DFT results

Calculations on a single Pt adatom at a B step (with a triangular microfacet) of Ag(111) with RPBE (remark: the adatom is metastable, as it's lower once it enters or rearranges the surface) yield an energy at the lower step edge relative to the terrace of -0.717 eV.
With RPBE, we obtain for an isolated Sn adatom at the A step of stepped Co(0001) (square microfacet) an energy at the lower step edge relative to the terrace of -0.606 eV.
Calculations on a single Sb adatom at a densely packed step edge of Al(100) with r2SCAN+rVV10 yield an energy at the lower step edge relative to the terrace of 0.004 eV.
With r2SCAN+rVV10, we obtain for a lone W adatom on stepped Os(0001) at the B step (triangular microfacet) an energy at the lower step edge relative to the terrace of -0.821 eV.